Simulation summary

Crystal & System & Theory & Remark & Result \\
\hline
a-SiO2 (4.1 OH/nm²) & etch step (*O)2SiF2 + H(g) → (*O)SiHF2 + *O• (H• breaking the Si-O back bond, from the Si side; once the site has reacted with 1 HF), at a site with one Si that starts bonded to F at 1.57, F at 1.58, O at 1.60 and O at 1.61 Å, whose 1.61 Å bond breaks, 1.45 nm² cell & transition-state theory on HSE06-D3(BJ)//r2SCAN+rVV10 & this method missed its lab check on barriers; a lower path may exist; one patch of a glass that a learned potential made; one site of one small amorphous model; semilocal DFT tends to lower or remove radicals' barriers; the saddle may be that of another motion; the surface is metastable, as it has a lower form & log10 reaction rate (s⁻¹ per free site, from gas, 1 Torr, 25 °C) -39.9; log10 reaction rate (s⁻¹ per free site, from gas, 1 Torr, 250 °C) -20.6; log10 reaction rate (s⁻¹ per free site, from gas, 1 Torr, 600 °C) -10.4 \\
dimerized diamond(100)-(2×1) surface with a full monolayer of H, one per dimer atom & etch step (*C)2(*CH)CH + H(g) → (*C)(*CH)CH2 + *C• (H• breaking the C-C back bond), 1.01 nm² cell & transition-state theory on r2SCAN+rVV10 & this method missed its lab check on barriers; semilocal DFT tends to lower or remove radicals' barriers & log10 of the rate per empty site in s⁻¹ for gas-phase reactant at 1 Torr crossing the barrier at 25 °C -21.0; log10 of the rate per empty site in s⁻¹ for gas-phase reactant at 1 Torr crossing the barrier at 250 °C -9.9; log10 of the rate per empty site in s⁻¹ for gas-phase reactant at 1 Torr crossing the barrier at 600 °C -4.0; log10 of the kinetic constant in s⁻¹ for the adsorbed molecule passing over the barrier at 25 °C -16.1 \\